* Sc₄GeTeSe₂ [P2/m, monoclinic]: r²SCAN electric field gradient V_zz at Ge -0.63 ×10²¹ V/m², η_Q(Ge) 0.59, abs(C_Q) for Ge 2.99 MHz, maximum germanium nuclear quadrupole resonance (NQR) frequency 0.484 MHz, electric field gradient V_zz at Te 2.88 ×10²¹ V/m², η_Q(Te) 0.37
* Sc6IrSn2 [P-62m]: r²SCAN electric field gradient V_zz at Sn 11.9 ×10²¹ V/m², η_Q(Sn) 0.00
* AuAgTl₂Te₂ [P6̄m2, hexagonal]: r2SCAN+rVV10 electric field gradient V_zz at Tl 0.43 ×10²¹ V/m², η_Q(Tl) 0.00, electric field gradient V_zz at Ag 15.6 ×10²¹ V/m², η_Q(Ag) 0.00
* C12H30I4N2 [C2/m]: r2SCAN+rVV10 electric field gradient V_zz at N 0.134 ×10²¹ V/m², η_Q(N) 0.58, abs(C_Q) for N 0.066 MHz, maximum nitrogen nuclear quadrupole resonance (NQR) frequency 0.059 MHz
* Ta2VB6 [P6/mmm]: r²SCAN electric field gradient V_zz at Ta 10.4 ×10²¹ V/m², η_Q(Ta) 0.01, abs(C_Q) for Ta 797 MHz, maximum tantalum nuclear quadrupole resonance (NQR) frequency 171 MHz, electric field gradient V_zz at V 1.20 ×10²¹ V/m², η_Q(V) 0.26
* HfTiFe4 [P-3m1]: r²SCAN electric field gradient V_zz at Hf 1.28 ×10²¹ V/m², η_Q(Hf) 0.00, abs(C_Q) for Hf 104 MHz, maximum hafnium nuclear quadrupole resonance (NQR) frequency 22.4 MHz, electric field gradient V_zz at Ti -0.55 ×10²¹ V/m², η_Q(Ti) 0.00
* Sn₃S [Pmm2, orthorhombic]: r2SCAN+rVV10 electric field gradient V_zz at S 3.33 ×10²¹ V/m², η_Q(S) 0.22, abs(C_Q) for S 5.59 MHz, maximum sulfur nuclear quadrupole resonance (NQR) frequency 2.82 MHz
* TlBr3 [C2/m]: r2SCAN+rVV10 electric field gradient V_zz at Tl 0.77 ×10²¹ V/m², η_Q(Tl) 0.68
* Zr₉HfMg₂ [P4/mmm, tetragonal]: r²SCAN electric field gradient V_zz at Mg 0.24 ×10²¹ V/m², η_Q(Mg) 0.00, abs(C_Q) for Mg 1.15 MHz, maximum magnesium nuclear quadrupole resonance (NQR) frequency 0.345 MHz, electric field gradient V_zz at Hf -7.24 ×10²¹ V/m², η_Q(Hf) 0.00
* CuThAsO [P4/nmm, tetragonal]: r²SCAN electric field gradient V_zz at O 0.57 ×10²¹ V/m², η_Q(O) 0.00, abs(C_Q) for O 0.353 MHz, maximum oxygen nuclear quadrupole resonance (NQR) frequency 0.106 MHz
* Ba₃Sb₂O₇ [I4/mmm, tetragonal]: r²SCAN electric field gradient V_zz at Sb -7.10 ×10²¹ V/m², η_Q(Sb) 0.00, abs(C_Q) for Sb 93.3 MHz, maximum antimony nuclear quadrupole resonance (NQR) frequency 28.0 MHz
* PbTcO4Cl [Pmn21]: r²SCAN electric field gradient V_zz at Pb -8.77 ×10²¹ V/m², η_Q(Pb) 0.87, electric field gradient V_zz at Tc 5.41 ×10²¹ V/m², η_Q(Tc) 0.37, abs(C_Q) for Tc 16.9 MHz, maximum technetium nuclear quadrupole resonance (NQR) frequency 2.78 MHz
* CuAgSr₂Se₂F₂ [P4̄m2, tetragonal]: r²SCAN electric field gradient V_zz at Ag -1.12 ×10²¹ V/m², η_Q(Ag) 0.00, electric field gradient V_zz at Sr 2.06 ×10²¹ V/m², η_Q(Sr) 0.03, abs(C_Q) for Sr 15.2 MHz, maximum strontium nuclear quadrupole resonance (NQR) frequency 2.54 MHz
* C₆H₁₂N₂O₈S₃Zn [P2₁, monoclinic]: r2SCAN+rVV10 electric field gradient V_zz at Zn 1.71 ×10²¹ V/m², η_Q(Zn) 0.82, abs(C_Q) for Zn 5.06 MHz, maximum zinc nuclear quadrupole resonance (NQR) frequency 1.38 MHz
* Ru₄Mn₂BaO₁₁ [C2/c, monoclinic]: r2SCAN+U electric field gradient V_zz at Ba -7.45 ×10²¹ V/m², η_Q(Ba) 0.12, abs(C_Q) for Ba 42.5 MHz, maximum barium nuclear quadrupole resonance (NQR) frequency 21.3 MHz
* SnLa₃N₂ [Pmmn, orthorhombic]: r2SCAN+rVV10 electric field gradient V_zz at Sn 23.6 ×10²¹ V/m², η_Q(Sn) 0.26, electric field gradient V_zz at N -1.00 ×10²¹ V/m², η_Q(N) 0.90, abs(C_Q) for N 0.495 MHz, maximum nitrogen nuclear quadrupole resonance (NQR) frequency 0.482 MHz